| Formula | Symmetry | System | Theory | Remark | Result |
|---|---|---|---|---|---|
| bare monoclinic ZrO2(-111) | - | ordered monolayer of the phosphonic acid C11H25O3P (R-PO(OH)2 → RPO3H* + H*, R = undecyl, H* on a surface anion), 4.51 molecules per nm², 2 per cell | rev-vdW-DF2 | this kind of calculation missed its lab check; such changes were mostly too negative; a proton has passed between the heads, so the equation gives their average form | WF shift vs. uncoated substrate (flat-band vacuum-level step) -0.83 eV |
| calcium tin oxide Ca4Sn3O10 | P2_1/c | - | DD-PBE0 on r2SCAN+rVV10 geometries | the Ruddlesden-Popper cell can't hold tilts that may lower it | calculated electronic band gap 5.05 eV |